When the reaction O-H* + RuCpEt(CO)2 → O-Ru(C5H5)(CO)2* + C2H6 (RuCpEt(CO)2 = dicarbonyl(cyclopentadienyl)(ethyl)ruthenium) at a full inhibitor layer of bis(dimethylamino)dimethylsilane (bound by SiMe2(NMe2)2 + H* → SiC4H12N* + C2H7N; 2.1 per nm²), less one molecule per cell, on amorphous SiO2 with 4.1 OH per nm² (1.45 nm² cell) is calculated with r²SCAN+rVV10 (remark: one patch of a glass that a learned potential made; the reference layer relaxed to a lower form; the slab has a lower form), the Bader charge of the reacting O atom at the transition state is -1.54 e, the Bader charge of the reacting H atom at the transition state is 0.36 e, the Bader charge of the reacting Ru atom at the transition state is 0.93 e and the Bader charge of the reacting C atom at the transition state is -0.27 e.